DFT results

1. RbTl(SO4)2 (No. 155): r2SCAN mass density 4.45 g cm⁻³, energy above the lowest-energy combination of other phases 13 meV per atom, cohesive energy per atom 4.12 eV per atom
2. BaPoO3 (No. 167): r2SCAN atomic volume 17.0 Å3/atom
3. UAu3Si (No. 107): PBE mass density 14.15 g cm⁻³, energy above the lowest-energy combination of other phases 54 meV per atom, cohesive energy per atom 4.17 eV per atom, N(E_F) 1.09 per eV per atom
4. PdPtS2 (Pmmm): HSE06 calculated E_g (direct) 1.19 eV